Sn4IrLi (space group I4/mcm, #140), r2SCAN structure; r²SCAN + spin-orbit coupling; ballistic conductance per unit area across the (001) plane: 0.216 ×10¹⁵ S/m²; ballistic conductance per unit area across the (100) plane: 0.101 ×10¹⁵ S/m²; ballistic conductance per unit area across the (110) plane: 0.105 ×10¹⁵ S/m²; ballistic conductance per unit area across the (101) plane: 0.150 ×10¹⁵ S/m²; ballistic conductance per unit area across the (111) plane: 0.137 ×10¹⁵ S/m²
Cu4Hf3Ge2 (space group P-62m, #189), r2SCAN structure; r2SCAN; ballistic conductance per unit area across the (0001) plane: 0.231 ×10¹⁵ S/m²; ballistic conductance per unit area across the (10-10) plane: 0.256 ×10¹⁵ S/m²; ballistic conductance per unit area across the (11-20) plane: 0.251 ×10¹⁵ S/m²; ballistic conductance per unit area across the (10-11) plane: 0.262 ×10¹⁵ S/m²
cubic Laves phase Au2Na, r2SCAN structure; r2SCAN; ballistic conductance per unit area across the (001) plane: 0.495 ×10¹⁵ S/m²; ballistic conductance per unit area across the (110) plane: 0.494 ×10¹⁵ S/m²; ballistic conductance per unit area across the (111) plane: 0.468 ×10¹⁵ S/m²
C54 TiGe2 (space group Fddd, #70), r2SCAN structure, axes a < b < c; r2SCAN; ballistic conductance per unit area across the (111) plane: 0.540 ×10¹⁵ S/m²
Be17Ta2 (space group R-3m, #166), r2SCAN structure; PBEsol; ballistic conductance per unit area across the (0001) plane: 0.506 ×10¹⁵ S/m²; ballistic conductance per unit area across the (10-10) plane: 0.471 ×10¹⁵ S/m²; ballistic conductance per unit area across the (11-20) plane: 0.467 ×10¹⁵ S/m²; ballistic conductance per unit area across the (10-11) plane: 0.484 ×10¹⁵ S/m²
YMg4Cu (space group Cmmm), r2SCAN structure, axes c < a < b; PBEsol; ballistic conductance per unit area across the (001) plane: 0.459 ×10¹⁵ S/m²; ballistic conductance per unit area across the (100) plane: 0.305 ×10¹⁵ S/m²; ballistic conductance per unit area across the (010) plane: 0.292 ×10¹⁵ S/m²; ballistic conductance per unit area across the (110) plane: 0.308 ×10¹⁵ S/m²; ballistic conductance per unit area across the (101) plane: 0.464 ×10¹⁵ S/m²; ballistic conductance per unit area across the (011) plane: 0.461 ×10¹⁵ S/m²
PtLaGe (space group I41md, #109), r2SCAN structure; r2SCAN; ballistic conductance per unit area across the (001) plane: 0.257 ×10¹⁵ S/m²; ballistic conductance per unit area across the (100) plane: 0.330 ×10¹⁵ S/m²; ballistic conductance per unit area across the (110) plane: 0.376 ×10¹⁵ S/m²; ballistic conductance per unit area across the (101) plane: 0.332 ×10¹⁵ S/m²; ballistic conductance per unit area across the (111) plane: 0.374 ×10¹⁵ S/m²
Au4Sc (space group I4/m, #87), r2SCAN structure; r2SCAN; ballistic conductance per unit area across the (001) plane: 0.420 ×10¹⁵ S/m²; ballistic conductance per unit area across the (100) plane: 0.437 ×10¹⁵ S/m²; ballistic conductance per unit area across the (110) plane: 0.446 ×10¹⁵ S/m²; ballistic conductance per unit area across the (101) plane: 0.449 ×10¹⁵ S/m²; ballistic conductance per unit area across the (111) plane: 0.458 ×10¹⁵ S/m²